DFT results

When hexagonal Rb$_3$Sb (under uniaxial strain of -4.5% in the [1$\bar{1}$00] direction) is calculated with MACE-MPA-0 (machine-learned potential) (remark: without LO-TO splitting), the highest zone-center phonon is 93 cm⁻¹. We ran SCAN on Co$_3$Ni$_2$Si$_{10}$ (cobalt nickel silicide) (C2/m, No. 12) (under uniaxial strain of -3% in the [010] direction) and found that its density of states within about 0.4 eV of the Fermi level is 0.203 states/eV per atom. When Bi$_4$PO$_4$I (C2/m, No. 12) is calculated with GGA-PBEsol, the volume is 19.3 Å³ per atom. When Cu$_4$ClI$_3$ (Cm, No. 8) (at a pressure of 0.5 GPa) is calculated with HSE03, the calculated smallest direct gap is 2.099 eV. When Zr4Al3C6 (P63/mmc) (at 5 GPa) is calculated with r²SCAN, the lattice constant a is 3.324 Å, the lattice constant c is 32.76 Å, the density is 5.487 g/cm³, the mean distance to the nearest neighbour is 2.153 Å, the shortest distance from C to its first shell of neighbours is 1.919 Å and the longest distance from C to its first shell of neighbours is 2.382 Å. We ran LDA on GaAl$_2$B$_3$P$_6$ (P3m1, No. 156) (remark: doubtful: the gap is so narrow that the bands may be inverted) and found that its hole mass (harmonic mean over directions) is 0.360 m_e. We ran r²SCAN on HfTi3Si4 (Pmmm) and found that its volume is 15.2 Å³ per atom. When CuAlC$_2$O$_6$ (R$\bar{3}$, No. 148) ((0001) in-plane biaxial strain of +0.75%) is calculated with r²SCAN, the energy relative to the unstrained cell is 0.962 meV/atom and the mean in-plane stress, positive in tension is 2.248 GPa. We ran PET-OMat-S (machine-learned potential) on BiGeSbTe4 (C2/m) (-2% biaxial strain in the (001) plane) and found that its energy relative to the unstrained cell is 3.402 meV/atom and its mean in-plane stress, positive in tension is -0.817 GPa. We ran SevenNet-l3i5 (machine-learned potential) on PbNi$_3$SnS$_2$ (lead nickel tin sulfide) (R$\bar{3}$m, No. 166) and found that its volume is 17.5 Å³ per atom. We ran GGA-PBE on GaAlN$_2$ (gallium aluminum nitride) (P3m1, No. 156) (remark: doubtful: it includes the strain energy of another functional's geometry) and found that its formation energy is -0.93 eV per atom. We ran rigid-ion Morse (force field) on GeSi$_3$O$_8$ (P$\bar{4}$, No. 81) ((001) in-plane biaxial strain of +2.4%) (remark: doubtful) and found that its energy relative to the unstrained cell is 7.512 meV/atom and its mean in-plane stress, positive in tension is 2.736 GPa.